{"formula": "CaHgMo₂O₈", "sg": "I4̄", "xc": "r2SCAN", "net spin moment [μ_B/atom]": 0.00}
{"formula": "SrRuO₃", "sg": "Pnma", "xc": "r2SCAN", "net spin moment [μ_B/atom]": 0.00, "experiment": "saturation moment per atom 0.32 μB (GdFeO3-type orthorhombic perovskite, approximate)"}
{"formula": "Li2GeI4", "sg": "R-3m", "xc": "r²SCAN+rVV10", "net spin moment [μ_B/atom]": 0.00}
{"formula": "GeC₁₁F₂₄", "sg": "P1", "xc": "rev-vdW-DF2", "net spin moment [μ_B/atom]": 0.00}
{"formula": "TiV₄W₈Hg₂", "sg": "C2/m", "xc": "r2SCAN", "net spin moment [μ_B/atom]": 0.00}
{"formula": "BaAuGe", "sg": "P6₃/mmc", "xc": "r2SCAN", "remark": "the magnetic order is undecided", "net spin moment [μ_B/atom]": 0.05}
{"formula": "ordered Cd₀.₂₅Zn₀.₇₅O", "sg": "Cm", "xc": "r²SCAN+rVV10", "net spin moment [μ_B/atom]": 0.00}
{"formula": "Ni4Ga3Sb", "sg": "R3", "xc": "r²SCAN+rVV10", "net spin moment [μ_B/atom]": 0.00}
{"formula": "ordered K₀.₅Na₀.₅GaO₂", "sg": "I4̄", "xc": "HSE06", "net spin moment [μ_B/atom]": 0.00}
{"formula": "LiMg₇V₁₅AsO₃₂", "sg": "P1", "xc": "r²SCAN+U", "net spin moment [μ_B/atom]": 0.02}
{"formula": "Mg₃Ni₄O₈", "sg": "R3̄m", "xc": "r²SCAN+U", "net spin moment [μ_B/atom]": 0.00}
{"formula": "C3F4", "sg": "Pbcn", "xc": "r²SCAN+rVV10", "net spin moment [μ_B/atom]": 0.00}
{"formula": "GeSb", "sg": "R3m", "xc": "r2SCAN", "net spin moment [μ_B/atom]": 0.00}
{"formula": "NaLiSiB₃", "sg": "R3̄m", "xc": "r2SCAN", "net spin moment [μ_B/atom]": 0.00}
{"formula": "CrTi₁₇O₃₆", "sg": "Cm", "xc": "r²SCAN+U", "remark": "the magnetic order is undecided", "net spin moment [μ_B/atom]": 0.04}
{"formula": "AlTiO₂(AsO₄)", "sg": "C2", "xc": "HSE06", "net spin moment [μ_B/atom]": 0.00}
{"formula": "NH₄InSeS", "sg": "P2₁2₁2₁", "xc": "r²SCAN+rVV10", "net spin moment [μ_B/atom]": 0.00}
{"formula": "CaSn₂O₄", "sg": "Imma", "xc": "r2SCAN", "net spin moment [μ_B/atom]": 0.00}
{"formula": "La4Ir11", "sg": "P-3m1", "xc": "r²SCAN+rVV10", "net spin moment [μ_B/atom]": 0.00}
{"formula": "ordered MgSn₀.₂₅Ge₂.₇₅Se₆", "sg": "P2", "xc": "r²SCAN+rVV10", "net spin moment [μ_B/atom]": 0.00}
{"formula": "CsSi", "sg": "I4₁/a", "xc": "r²SCAN+rVV10", "net spin moment [μ_B/atom]": 0.00}
{"formula": "Mg₃Be₄P₄H₂", "sg": "R3̄m", "xc": "r2SCAN", "net spin moment [μ_B/atom]": 0.00}
{"formula": "Lu₂SeS₂", "sg": "P3₁21", "xc": "r²SCAN+rVV10", "net spin moment [μ_B/atom]": 0.00}
{"formula": "RbY3(CN2)5", "sg": "Pnna", "xc": "r2SCAN", "net spin moment [μ_B/atom]": 0.00}